Q: What does TASK give for a Si dangling bond (backed by three Si) near the interface of La-doped HfO2/SiO2 on Si(001) (0.7 Å into the Si from interface 4, the lower (001) face of Si against SiO2) (remark: one site in one model; shallow levels aren't counted)?
A: The preferred charge state for a Fermi level at the Si valence-band edge is 0.00 e and the charge state of lowest formation energy at the Si conduction band minimum is -1 e.

Task: estimate the HISS result for an O vacancy near the interface of HfO2 on Si(001) (6.5 Å into the amorphous HfO2 from interface 1, the upper (001) face of Si against HfO2, at a site bonded to 3 Hf) (remark: one site in one model; shallow levels aren't counted; a lower structure may be missing).
Answer: preferred charge state for a Fermi level at the Si valence-band edge 2 e and charge state of lowest formation energy at the Si conduction band minimum 1 e

Task: estimate the HISS result for interstitial H near the interface of SiO2 on Si(001) under 1.5% biaxial compression (5.7 Å inside a-SiO₂ from interface 1, coordinated by 1 O (q = +1) or 1 Si (q = -1)) (remark: one site in one model; shallow levels aren't counted).
Answer: preferred charge state for a Fermi level at the Si valence-band edge 1 e and charge state of lowest formation energy at the Si conduction band minimum -1 e

Task: estimate the HISS result for a Si vacancy near the Si₃N₄/Si(001) interface (1.1 Å inside Si, measured from interface 2, 2 N + 2 Si bonded) (remark: one site in one model; shallow levels aren't counted; includes a wider rearrangement of the stack).
Answer: preferred charge state for a Fermi level at the Si valence-band edge 2 e and charge state of lowest formation energy at the Si conduction band minimum -2 e

Q: What does hybrid DFT (HSE06) give for interstitial H near the interface of Si4O5N2 on Si(001) (4.3 Å into the amorphous Si4O5N2 from interface 1, bonded to 1 N at charge +1, bonded to 1 Si at charge -1) (remark: one site in one model; shallow levels aren't counted)?
A: The preferred charge state for a Fermi level at the Si valence-band edge is 1 e and the charge state of lowest formation energy at the Si conduction band minimum is -1 e.

Q: What does TASK give for an O vacancy near the interface of Al2O3 on Si(001) (2.8 Å into the amorphous Al2O3 from interface 1, the upper (001) face of Si against Al2O3, at a site bonded to 3 Al) (remark: one site in one model; shallow levels aren't counted; a nearby site is lower; a lower state of another sort isn't counted; a lower structure may be missing)?
A: The preferred charge state for a Fermi level at the Si valence-band edge is 2 e and the charge state of lowest formation energy at the Si conduction band minimum is 0.00 e.

Task: estimate the hybrid DFT (HSE06) result for interstitial H near the interfaces of the Si(001)/SiO₂/Hf₀.₅Zr₀.₅O₂ stack (6.5 Å on the Si side of interface 1, the top Si(001) face under SiO₂, coordinated by 2 Si at charge +1 and by 1 Si at charge -1) (remark: one site in one model; shallow levels aren't counted; its depth differs with its charge).
Answer: preferred charge state for a Fermi level at the Si valence-band edge 1 e and charge state of lowest formation energy at the Si conduction band minimum -1 e